First-principles data

* chalcopyrite ZnSiAs2 (I-42d): PBEsol atomic volume 21.8 A^3/atom
* Ga3PAs2 (Imm2), (010) surface, 5.9 Å film: HSE06@PBE calculated energy band gap 1.00 eV
* Br4Ti (P2/c, #13): vdW-DF-cx (remark: doubtful) conduction-band effective mass 2.80 m_0
* AsPTa2 (Imm2, #44), neutral Li in an interstitial position, 36-atom cell, from the pure elements: PBE formation enthalpy 1.10 eV
* BrCrS (Pmmn, #59): PET-OMat-S (machine-learned potential) (remark: doubtful: it includes the strain energy of another functional's geometry) formation energy -0.83 eV atom⁻¹
* CHfN2Zr2 (P-3m1, #164), S replacing C, 1 in 4: r2SCAN+rVV10 near-Fermi-level density of states (DOS, window half-width ≈ 0.4 eV) 0.277 states/eV per atom
* wolframite-type O4ScTa: PBEsol highest zone-center phonon frequency of the computed cell 818.2 cm^-1
* La3NbO7 (Cmcm, #63): r2SCAN calculated energy band gap 3.29 eV; vs measured: La3NbO7 (phase not stated): band gap 3.9 eV (powder)